At the HSE06//r2SCAN+rVV10 level, the removal of one surface atom as SiCl4(g) on clean p(2×2)-reconstructed Si(100) surface with asymmetric (buckled) dimers after uptake of 13.5 Cl atoms/nm² (cell area 1.18 nm²) (remark: not checked against measurements; a rebuilt layer, which a real surface needn't reach; an upper bound) shows an energy required for removal at the least strongly held site found, any ligands being taken from the surface of 0.95 eV.